{"formula": "hydroxylated MgO(111), with 13.1 bridging OH per nm²", "case": "reaction O-H* + ZnEt2 → O-ZnEt* + C2H6 (first ligand exchange), 0.91 nm² supercell", "xc": "r2SCAN+rVV10", "remark": "this method missed its lab check on barriers", "activation energy from the adsorbed state [eV]": 0.70, "energy of the transition state with respect to the infinitely separated reactants [eV]": -0.05, "backward activation energy from the adsorbed product complex [eV]": 1.65, "overall energy barrier including desorption (largest rise from any state to a subsequent one) [eV]": 0.70}
{"formula": "α-cristobalite SiO2(101) surface with 4.9 single silanol groups/nm²", "case": "reaction O-H* + SiMeCl3 → O-SiMeCl2* + HCl (first ligand exchange), 1.63 nm² supercell", "xc": "RPBE//r2SCAN+rVV10", "remark": "r2SCAN+rVV10 missed its lab check on barriers", "forward barrier, largest rise from a minimum to a saddle point [eV]": 1.15, "reverse energy barrier, maximum climb from a local minimum to a saddle point [eV]": 1.46}
{"formula": "hydrogen-covered InN(000-1)", "case": "reaction GeH4(g) + H* → GeH3* + H2(g) (exchange with a surface group; the molecule's H atom bonds to the surface group's H atom, and the rest of the molecule stays on the surface) at a surface N atom, H coverage of 3/4 monolayer, surface supercell of 1.30 nm²", "xc": "rev-vdW-DF2//r2SCAN+rVV10", "remark": "not checked against measurements; the saddle covers only part of the step", "activation energy from the adsorbed state [eV]": 0.99, "TS energy vs. separated reactants [eV]": 0.73, "backward barrier from the adsorbed products [eV]": 0.67, "overall energy barrier including desorption (largest rise from any state to a later one) [eV]": 0.99}
{"formula": "hydroxylated anatase TiO2(001) with 4.7 terminal OH/nm²", "case": "reaction O-H* + TiCp(OMe)3 → O-Ti(C5H5)(OMe)2* + MeOH (first ligand exchange), 1.28 nm² surface cell", "xc": "rev-vdW-DF2//r2SCAN+rVV10", "remark": "r2SCAN+rVV10 missed its lab check on barriers; a higher saddle may lie on the way; a lower path may exist", "activation energy from the adsorbed state [eV]": 0.27, "TS energy vs. separated reactants [eV]": -0.57, "backward barrier from the adsorbed products [eV]": 0.23, "overall energy barrier including desorption (largest rise from any state to a later one) [eV]": 0.36}
{"formula": "clean InSb(110)", "case": "reaction SiH4(g) → SiH3* + H* (dissociative adsorption; SiH3 goes to the Sb atom and H to the In atom) at two bonded surface atoms (bare In and bare Sb), 1.80 nm² cell", "xc": "ωB97M-V//r2SCAN+rVV10", "remark": "r2SCAN+rVV10 missed its lab check on barriers", "activation energy from the adsorbed state [eV]": 1.57, "TS energy vs. separated reactants [eV]": 1.22, "reverse barrier [eV]": 0.49, "overall reaction barrier, maximum energy rise from any state to a subsequent state [eV]": 1.57}
{"formula": "HfF4 in the amorphous phase", "case": "ligand transfer F* + SiCl(CH3)3 → Cl* + SiF(CH3)3, which hands Cl to a top Hf atom (originally bonded to 6 F), 1.39 nm² surface cell", "xc": "RPBE//r2SCAN+rVV10", "remark": "r2SCAN+rVV10 missed its lab check on barriers; one site of one small amorphous model", "activation energy from the adsorbed state [eV]": 0.77, "ETS relative to the separated reactants [eV]": 0.84, "backward barrier from the adsorbed product state [eV]": 0.71, "overall barrier including desorption (largest rise from any state to a later one) [eV]": 0.84}
{"formula": "six-coordinate site of α-AlF3(01-12)", "case": "ligand transfer F* + NbCl5 → Cl* + NbFCl4, which hands Cl to a top Al atom (originally bonded to 6 F), 1.92 nm² surface cell", "xc": "HSE06-D3(BJ)//r2SCAN+rVV10", "remark": "r2SCAN+rVV10 missed its lab check on barriers; a higher saddle may lie on the way; a lower path may exist", "activation energy from the adsorbed state [eV]": 1.24, "ETS relative to the separated reactants [eV]": -0.45, "backward barrier from the adsorbed product state [eV]": 1.05}
{"formula": "bare (10-10)-oriented wurtzite ZnO substrate", "case": "reaction AlMe2(OiPr) → AlMe(OiPr)* + Me* (dissociative adsorption), 1.34 nm² surface cell", "xc": "ωB97M-V//r2SCAN+rVV10", "remark": "r2SCAN+rVV10 missed its lab check on barriers", "activation energy from the adsorbed state [eV]": 0.22, "TS energy vs. separated reactants [eV]": -3.07, "reverse barrier [eV]": 0.63}
{"formula": "(10-10)-oriented AlN surface, otherwise free of adsorbates", "case": "reaction Cl* + H* → HCl(g) (recombinative desorption) at two top atoms that face each other across a trough (Al-Cl and N-H), 1.23 nm² supercell", "xc": "RPBE//r2SCAN+rVV10", "remark": "r2SCAN+rVV10 missed its lab check on barriers; no saddle was found", "energy barrier [eV]": 2.66}
{"formula": "otherwise clean GaAs(111)A-2×2", "case": "reaction C2H5* + H* → C2H6(g) (recombinative desorption) at two bonded surface atoms (Ga-C2H5 and As-H), 1.66 nm² surface cell", "xc": "rev-vdW-DF2//r2SCAN+rVV10", "remark": "r2SCAN+rVV10 missed its lab check on barriers; a higher saddle may lie on the way", "energy barrier [eV]": 1.29, "backward barrier from the adsorbed products [eV]": 2.07}
{"formula": "clean monoclinic ZrO2(001) surface", "case": "etch step *Zr + *OH + HBr(g) → *Zr-Br + H2O(g) (HBr turning OH into H2O; once the site has reacted with 1 HBr), 1.07 nm² surface cell", "xc": "HSE06-D3(BJ)//r2SCAN+rVV10", "remark": "not checked against measurements; a lower path may exist; the barrier may be largely the molecule's release from another site; the path doesn't form the gaseous product; the surface is metastable, as it has a lower form", "activation energy from the adsorbed state [eV]": 0.72, "ETS (relative to separated reactants) [eV]": 0.17}
{"formula": "AlOF in the amorphous phase", "case": "ligand transfer F* + HI → I* + HF, which hands I to a top Al atom (originally bonded to 4 F and 2 O), 1.39 nm² surface cell", "xc": "ωB97M-V//r2SCAN+rVV10", "remark": "r2SCAN+rVV10 missed its lab check on barriers; a higher saddle may lie on the way; a lower path may exist; one site of one small amorphous model; the barrier may be largely the molecule's release from another site; the starting site has a lower form", "activation energy from the adsorbed state [eV]": 0.98, "ETS relative to the separated reactants [eV]": 0.37, "backward barrier from the adsorbed product state [eV]": 0.04, "overall barrier including desorption (largest rise from any state to a later one) [eV]": 1.05}
{"formula": "bare InP(111)A(2×2) slab", "case": "reaction AsH2C(CH3)3(g) → AsHC(CH3)3* + H* (dissociative adsorption; AsHC(CH3)3 goes to the In atom and H to the P atom) at two bonded surface atoms (bare In and bare P), 1.80 nm² surface cell", "xc": "rev-vdW-DF2//r2SCAN+rVV10", "remark": "r2SCAN+rVV10 missed its lab check on barriers", "activation energy from the adsorbed state [eV]": 0.89, "TS energy vs. separated reactants [eV]": 0.30, "reverse barrier [eV]": 1.09}
{"formula": "hydroxylated α-Al2O3 (0001) with a bridging OH density of 15.3 nm⁻²", "case": "reaction O-H* + SnMe4 → O-SnMe3* + CH4 (first ligand exchange), 1.37 nm² supercell", "xc": "rev-vdW-DF2//r2SCAN+rVV10", "remark": "r2SCAN+rVV10 missed its lab check on barriers", "activation energy from the adsorbed state [eV]": 1.78, "energy of the transition state with respect to the infinitely separated reactants [eV]": 1.33, "backward activation energy from the adsorbed product complex [eV]": 2.36, "overall energy barrier including desorption (largest rise from any state to a subsequent one) [eV]": 1.78}
{"formula": "pristine (010) facet of β-phase Ga2O3", "case": "etch step *Ga + *OH + HBr(g) → *Ga-Br + H2O(g) (HBr turning OH into H2O; once the site has reacted with 1 HBr), 1.37 nm² surface cell", "xc": "r2SCAN+rVV10", "remark": "not checked against measurements; a barrierless path may exist; the barrier may be largely the molecule's release from another site; the surface is metastable, as it has a lower form", "activation energy from the adsorbed state [eV]": 0.51, "ETS (relative to separated reactants) [eV]": -0.19, "backward barrier from the surface-bound products [eV]": 1.28}
{"formula": "bare Cu(110)", "case": "etch step CHF3(g) → CHF2 (on 2 Cu) + F (on 2 Cu) (CHF3 breaking its C-F bond), 1.08 nm² cell", "xc": "r2SCAN+rVV10", "remark": "not checked against measurements", "activation energy from the adsorbed state [eV]": 1.40, "ETS relative to the separated reactants [eV]": 1.13, "reverse barrier [eV]": 1.80, "overall activation energy, taken as the largest climb from any state to a later one [eV]": 1.40}
{"formula": "H/Si(100)-(2×1) with H-Si-Si-H dimers", "case": "etch step (*Si)2(*SiH)SiF + HF(g) + H2O(g) → (*Si)2SiF2 + *SiH2 + H2O(g) (HF breaking the Si-Si dimer bond, with H2O as the proton's relay; biaxially strained by +2%), 1.23 nm² surface cell", "xc": "HSE06-D3(BJ)//r2SCAN+rVV10 with a ωB97M-V cluster correction", "remark": "r2SCAN+rVV10 missed its lab check on barriers; a higher saddle may lie on the way; the saddle covers only part of the step", "activation energy from the adsorbed state [eV]": 1.13}
{"formula": "hydroxylated bixbyite In2O3(111), with 3.4 bridging OH per nm²", "case": "reaction O-H* + InEt2(hmds) → O-InEt2* + SiMe3(NHSiMe3) (first ligand exchange; hmds = bis(trimethylsilyl)amido), 1.78 nm² cell", "xc": "RPBE//r2SCAN+rVV10", "remark": "r2SCAN+rVV10 missed its lab check on barriers", "activation energy from the adsorbed state [eV]": 0.24, "TS energy vs. separated reactants [eV]": 0.59, "backward barrier from the adsorbed products [eV]": 0.36}
{"formula": "amorphous Si36O75H6 cell representing SiO2 with one OH per six silicon atoms", "case": "reaction Si-O + CH3OH → Si-OCH3 + H-O of one molecule with one Si-O bond, at the bond giving the lowest saddle point located", "xc": "PBE0-D3(BJ) on r2SCAN+rVV10 geometries", "remark": "barely checked against measurements; the glass is a bond-switching model; probably about 0.2 eV too low, to judge by coupled cluster on molecules", "activation barrier ΔE‡ referenced to the molecule's most stable precursor state at the bond [eV]": 0.74}
{"formula": "glassy GeSe", "case": "reaction Ge-Ge + H2S → Ge-SH + H-Ge of one molecule with one Ge-Ge bond, at one typical 2.6 Å bond, attacked Ge bonded to 3 Se and 1 Ge, leaving Ge bonded to 2 Se and 1 Ge at 94° and 103° to the bond", "xc": "r2SCAN on r2SCAN+rVV10 geometries", "remark": "barely checked against measurements; a learned potential made the glass; other bonds change too; probably about 0.2 eV too low, to judge by coupled cluster on molecules; includes the molecule's move from another atom, where it may react more easily; the attacked bond doesn't fully break", "activation barrier ΔE‡ referenced to the molecule's most stable precursor state at the bond [eV]": 1.09}
{"formula": "BSG (Si30B8O72, B:Si = 4:15)", "case": "reaction B-O + H2 → B-H + H-O of one molecule with one B-O bond, at the bond giving the lowest saddle point located", "xc": "r2SCAN+rVV10", "remark": "barely checked against measurements; the glass is a bond-switching model; probably about 0.2 eV too low, to judge by coupled cluster on molecules", "activation barrier ΔE‡ referenced to the molecule's most stable precursor state at the bond [eV]": 1.86}
{"formula": "GaF3(01-12) (6-fold coordinated site)", "case": "ligand transfer F* + SiCl2(CH3)2 → Cl* + SiFCl(CH3)2, which hands Cl to a top Ga atom (originally bonded to 6 F), 2.01 nm² surface cell", "xc": "rev-vdW-DF2//r2SCAN+rVV10", "remark": "r2SCAN+rVV10 missed its lab check on barriers; a barrierless path may exist; a lower path may exist; the barrier may be largely the molecule's release from another site; the saddle may be that of another motion", "activation energy from the adsorbed state [eV]": 0.80, "ETS relative to the separated reactants [eV]": -0.10, "backward barrier from the adsorbed product state [eV]": 1.56, "overall barrier including desorption (largest rise from any state to a later one) [eV]": 1.00}
{"formula": "clean Ta(110)", "case": "reaction OH* → O* + H* (ligand's decomposition on a metal; following H2O → OH* + H), 1.23 nm² surface cell", "xc": "r2SCAN+rVV10", "remark": "not checked against measurements", "energy barrier [eV]": 0.75, "reverse barrier [eV]": 2.41}
{"formula": "H-terminated Ge(111) (one H per surface Ge atom)", "case": "etch step (*Ge)SiHF2 + HF(g) + H2O(g) → *GeH + H2O(g) + SiHF3(g) (HF breaking the last Si-Ge back bond, with H2O as the proton's relay), 1.25 nm² surface cell", "xc": "rev-vdW-DF2//r2SCAN+rVV10", "remark": "r2SCAN+rVV10 missed its lab check on barriers; a lower path may exist; other bonds change too", "activation energy from the adsorbed state [eV]": 0.91, "ETS (relative to separated reactants) [eV]": 0.18, "backward barrier from the surface-bound products [eV]": 1.63}
{"formula": "W(110) with 0.9 F/nm² on the terrace", "case": "etch step *WOF + *F → WOF2(g) (the W is an adatom, and takes F from the terrace), 1.13 nm² surface cell", "xc": "rev-vdW-DF2//r2SCAN+rVV10", "remark": "not checked against measurements; a higher saddle may lie on the way", "reaction barrier [eV]": 0.49, "backward barrier from the adsorbed product state [eV]": 0.16}
{"formula": "amorphous Si2N2O with 1.7 × 10¹⁴ NH2/cm², 3.4 × 10¹⁴ OH/cm² and 3.4 × 10¹⁴ NH/cm²", "case": "etch step (*NH)(*O)SiF2 + H2O(g) → (*NH)SiF2(OH) + *OH (H2O breaking the Si-O back bond; once the site has reacted with 1 HF), Si site (starting bonds F 1.58, F 1.60, O 1.62, N 1.68 Å) whose 1.62 Å bond is broken, cell area 1.18 nm²", "xc": "RPBE//r2SCAN+rVV10", "remark": "r2SCAN+rVV10 missed its lab check on barriers; a higher saddle may lie on the way; its edge-sharing tetrahedra may be unusually reactive; one patch of a glass that a learned potential made; one site of one small amorphous model; the surface is metastable, as it has a lower form", "activation energy from the adsorbed state [eV]": 1.99}
{"formula": "hydroxylated (0001) slab of hexagonal La2O3 bearing 10.0 OH per square nanometer of surface", "case": "reaction O-AlMe2* + H2O → O-AlMe(OH)* + CH4 (co-reactant's ligand exchange; following O-H* + AlMe3 → O-AlMe2* + CH4; the grafted Al is bonded to one O and one OH of the surface), 1.20 nm² surface cell", "xc": "HSE06-D3(BJ)//r2SCAN+rVV10", "remark": "r2SCAN+rVV10 missed its lab check on barriers; a higher saddle may lie on the way; the barrier may be largely the molecule's release from another site", "activation energy from the adsorbed state [eV]": 1.24, "TS energy vs. separated reactants [eV]": 0.22, "backward barrier from the adsorbed products [eV]": 1.95}
{"formula": "hydrogen-covered GaN(0001)", "case": "reaction N2H4(g) + H* → N2H3* + H2(g) (exchange with a surface group; the molecule's H atom bonds to the surface group's H atom, and the rest of the molecule stays on the surface) at a surface Ga atom, H coverage of 3/4 monolayer, surface supercell of 1.05 nm²", "xc": "RPBE//r2SCAN+rVV10", "remark": "not checked against measurements", "Ea from an intermediate [eV]": 1.52, "TS energy vs. separated reactants [eV]": 0.33, "Eb,rev from an intermediate state [eV]": 1.07}
{"formula": "bare rutile SnO2(110)", "case": "ligand transfer O* + SiF4 → O-SiF3* + F*, which hands F to a top Sn atom (originally bonded to 5 O), 1.29 nm² cell", "xc": "RPBE//r2SCAN+rVV10", "remark": "not checked against measurements; sensitive to the slab's thickness", "activation energy from the adsorbed state [eV]": 0.00, "ETS relative to the separated reactants [eV]": 0.24, "reverse barrier [eV]": 0.98, "overall activation energy, taken as the largest climb from any state to a later one [eV]": 0.25}
{"formula": "hydrogenated amorphous Si network (H12Si108) in which 10% of the atoms are H", "case": "reaction Si-H + HCl → Si-Cl + H2 of one molecule with one Si-H bond, one 1.49 Å site chosen for a low transition-state energy, attacked Si having nearest neighbours H (1.49 Å) and Si (2.40, 2.44, 2.47 Å), leaving H having 1 Si", "xc": "r2SCAN on r2SCAN+rVV10 geometries", "remark": "barely checked against measurements; a learned potential made the glass; other bonds change too; probably about 0.2 eV too low, to judge by coupled cluster on molecules; the highest of 2 saddles; a higher saddle may lie on the way", "activation barrier ΔE‡ referenced to the molecule's most stable precursor state at the bond [eV]": 1.03}
{"formula": "otherwise hydrogen-terminated Si(110) surface", "case": "reaction GeCl3* + H* → GeCl2* + HCl(g) (elimination from an adsorbed fragment; the group's Cl leaves with the other site's H, and its Ge atom bonds to that site) at two bonded surface atoms (Ge-GeCl3 and Ge-H), 1.25 nm² supercell", "xc": "RPBE//r2SCAN+rVV10", "remark": "not checked against measurements; the saddle may be that of another motion", "energy barrier [eV]": 1.52, "backward activation energy from the adsorbed product complex [eV]": 0.08, "overall energy barrier including desorption (largest rise from any state to a subsequent one) [eV]": 1.52}
{"formula": "In0.5Ga0.5As(110) (clean surface)", "case": "etch step COF2(g) → COF (on 1 As) + F (on 1 In) (COF2 breaking its C-F bond), 1.46 nm² surface cell", "xc": "rev-vdW-DF2//r2SCAN+rVV10", "remark": "not checked against measurements; the alloy is an ordered stand-in; the path starts from an adduct; the saddle covers only a later part of the step", "activation energy from the adsorbed state [eV]": 0.03, "ETS (relative to separated reactants) [eV]": -0.48, "effective barrier (largest energy rise from an earlier to a later state along the pathway) [eV]": 0.03}